Computed values

Q: What does r2SCAN meta-GGA give for orthorhombic NaB13C2 (Imma)?
A: The first-neighbor distance r(B–C) is 1.42 Å, the shortest B–B bond length is 1.75 Å and the first-neighbor distance r(Na–B) is 2.45 Å.

Task: estimate the r2SCAN+U result for monoclinic V2OF4 (C2/c).
Answer: first-neighbor distance r(V–O) 1.76 Å and first-neighbor distance r(V–F) 1.96 Å

Q: What does r2SCAN meta-GGA give for monoclinic Ca2Ru2Ga2C (C2/m)?
A: The first-neighbor distance r(Ru–C) is 1.84 Å, the first-neighbor distance r(Ru–Ga) is 2.47 Å and the first-neighbor distance r(Ca–C) is 2.73 Å.

Q: What does r2SCAN meta-GGA give for Ta5Zn (Cmmm)?
A: The first-neighbor distance r(Ta–Zn) is 2.79 Å and the shortest Ta–Ta bond length is 2.81 Å.

Task: estimate the r2SCAN meta-GGA result for RbLu(SeO4)2 (P-3).
Answer: first-neighbor distance r(Se–O) 1.61 Å, first-neighbor distance r(Lu–O) 2.19 Å and first-neighbor distance r(Rb–O) 3.16 Å

Task: estimate the r2SCAN meta-GGA result for tetragonal YPtSn3 (I4mm).
Answer: first-neighbor distance r(Pt–Sn) 2.57 Å and first-neighbor distance r(Y–Pt) 3.32 Å

Task: estimate the r2SCAN meta-GGA result for monoclinic PdAuZn4 (C2/m).
Answer: first-neighbor distance r(Pd–Zn) 2.60 Å and first-neighbor distance r(Au–Zn) 2.64 Å

Q: What does r2SCAN meta-GGA give for tetragonal La2Cu3AgGe4 (P-4m2)?
A: The first-neighbor distance r(Cu–Ge) is 2.42 Å, the first-neighbor distance r(Ag–Ge) is 2.58 Å and the first-neighbor distance r(La–Ge) is 3.27 Å.